[HSEsol] Re1 S9 Te1 W4 (Cm): maximum spin magnetic moment on a single atom = 0.735 Bohr magnetons
[PBEsol] Ge2 O8 Sc1 Ta1 (I-4m2): ρ = 6.177 g cm⁻³, average nearest-neighbor distance = 1.803 angstrom, cell parameter a = 6.575 angstrom, c lattice constant = 6.208 angstrom
[PBEsol+DMFT] D019 Fe3Ga, Pt_Fe defect, 8.33% Pt-doped: largest lasting magnetic moment of any d shell in the paramagnetic regime = 1.913 Bohr magnetons, highest instantaneous on-site magnetic moment of the d electrons = 2.401 Bohr magnetons
[PBEsol] As2 Nb1 Si2 Zr1 (P4mm), Ti_Zr defect, 1-in-4 replacement: near-Fermi-level density of states (DOS, window half-width ≈ 0.4 eV) = 0.282 states/eV per atom
[MACE-MPA-0 (machine-learned potential)] Ba1 Ca8 Sr4 (C2/m), (110) surface plane, 15.5 Å thick: surface energy γ = 0.4 J/m2
[HSE06] As4 Mg1 Sr4 Zn1 (Cm): average distance between As and its 2 nearest neighbours = 2.695 angstrom
[PBEsol] Ti3B4 (Immm), (100) surface, 4.5 Å film: workfunction = 4.0 eV
[r²SCAN-L] Ni2 P2 Sr1 (I4/mmm), (100) surface plane, 15.6 Å thick: workfunction = 3.9 eV